SnSr2 [No. 189] | r2SCAN+rVV10 | magnetic moment 0.0 μB/atom
ZnGa2SnN4 [Pc] | HSEsol | magnetic moment 0.0 μB/atom
Ca2Ge7O16 [No. 117] | r²SCAN | magnetic moment 0.0 μB/atom
Ac2B15 [No. 166] | r²SCAN | magnetic moment 0.0 μB/atom
SrY4Si3O13 [P63] | r²SCAN | magnetic moment 0.0 μB/atom
Bi2Ge3O9 [No. 176] | r2SCANh | magnetic moment 0.0 μB/atom
Pd4Y4Lu3 [No. 127] | r²SCAN (remark: the magnetic order is undecided) | magnetic moment 0.2 μB/atom
Ti2PaLaN4 [No. 59] | r²SCAN | magnetic moment 0.0 μB/atom
Co2CuTe [P-3m1] | r²SCAN (remark: the magnetic order is undecided) | magnetic moment 1.0 μB/atom
GeN [No. 156] | r²SCAN | magnetic moment 0.0 μB/atom
LaBS3 [Pna21] | r²SCAN | magnetic moment 0.0 μB/atom
In2LuTl3Se6 [No. 12] | r2SCAN+rVV10 | magnetic moment 0.0 μB/atom
ThCoO3 [No. 62] | r2SCAN+U | magnetic moment 0.0 μB/atom
LaPt [P63/mmc] | r²SCAN | magnetic moment 0.0 μB/atom
Sn2Ta3Hf4C6 [No. 164] | r²SCAN | magnetic moment 0.0 μB/atom
CuAg17Zn12Al6 [Pm] | PBEsol | magnetic moment 0.0 μB/atom
Hf3Cu4O8 [No. 166] | r²SCAN | magnetic moment 0.0 μB/atom
Zn3HgSi21P3 [No. 164] | r2SCAN+rVV10 | magnetic moment 0.0 μB/atom
Ti2BeZn [Fm-3m] | r²SCAN | magnetic moment 0.0 μB/atom
HfI2Cl2 [Cmmm] | r2SCAN+rVV10 | magnetic moment 0.0 μB/atom
NiPrGe3 [No. 65] | r²SCAN (remark: 4f moments left out) | magnetic moment 0.0 μB/atom
FeNi2Pd3 [Cmmm] | r²SCAN | magnetic moment 1.0 μB/atom
Mo4AlNiCs2O16 [No. 2] | r2SCAN+U | magnetic moment 0.0 μB/atom
Hf3Li2N4 [No. 166] | r²SCAN | magnetic moment 0.0 μB/atom
InSc2B3 [No. 164] | r²SCAN | magnetic moment 0.0 μB/atom
LiH2AsO4 [No. 5] | r2SCAN+D4 | magnetic moment 0.0 μB/atom
Al4Zn2Au3Pd3 [No. 123] | r²SCAN | magnetic moment 0.0 μB/atom
CuAlTe2 [Pmc21] | r2SCAN+rVV10 | magnetic moment 0.0 μB/atom
In17GdAs6Se36 [No. 1] | r2SCAN+rVV10 (remark: the magnetic order is undecided) | magnetic moment 0.1 μB/atom
CrScBiO7 [No. 147] | r2SCAN+rVV10 | magnetic moment 0.0 μB/atom
La4YON4 [R-3m] | r2SCAN+rVV10 | magnetic moment 0.0 μB/atom
SnPbBaTeSe2 [No. 156] | r2SCAN+rVV10 | magnetic moment 0.0 μB/atom